## Y$_2$NiZn$_3$ (space group Pmm2, orthorhombic)
optB88-vdW results
E$_f$: -0.50 eV atom⁻¹

## AgSbSe (space group Pnma)
LAK results
remark: doubtful: it includes the strain energy of another functional's geometry
E$_f$: -0.19 eV atom⁻¹

## CuGeF$_6$ (space group P3, trigonal)
DFT (r2SCAN) results
E$_f$: -2.24 eV atom⁻¹

## CoAl2 (space group I4/mmm)
MACE-MPA-0 (machine-learned potential) results
E$_f$: -0.42 eV atom⁻¹

## MgC$_{12}$, 2D form
DFT-LDA results
remark: doubtful: it includes the strain energy of another functional's geometry
E$_f$: 0.13 eV atom⁻¹

## SbRhF$_6$ (space group R$\bar{3}$, rhombohedral)
DFT-LDA results
remark: doubtful: it includes the strain energy of another functional's geometry
E$_f$: -2.00 eV atom⁻¹

## ScAgGa (space group P$\bar{6}$2m, hexagonal)
DFT (PBEsol) results
E$_f$: -0.47 eV atom⁻¹

## SiGe8C (space group R3m)
DFT (r2SCAN) results
E$_f$: 0.27 eV atom⁻¹